Simulation summary

Compound & Space group & Theory & Result \\
\hline
As1 O3 Y1 & R3m & r²SCAN shifted to the HSE06 gap & refractive index at 589 nm (across c) 1.86; refractive index at 589 nm (along c) 1.79 \\
Ag2 Cs2 Ge1 S4 & Fddd & DFT-HSE06 & calculated band gap 3.1 eV \\